| formula | symmetry | case | method | remark | result |
|---|---|---|---|---|---|
| cubic ZnInSn | F-43m | point defect Ga_Zn, substitution level 1/8 | r²SCAN+SOC | - | electronic density of states near the Fermi level (within about 0.4 eV) 0.428 states/eV per atom |
| Mg2WPd9 | P4/mmm | Al substituting for Mg, 1 in 8 | GAM | - | electronic density of states near the Fermi level (within about 0.4 eV) 0.618 states/eV per atom |
| Mn2CoNi | I-4m2 | (100) surface, 7.0 Å film | DFT-HSE06 | doubtful: it includes the strain energy of another functional's geometry | surface energy per unit area 1.10 J/m^2 |
| VCo3 | Pm-3m | Nb substituting for Co, 16.7% Nb | DFT-HSE06 | - | electronic density of states near the Fermi level (within about 0.4 eV) 0.549 states/eV per atom |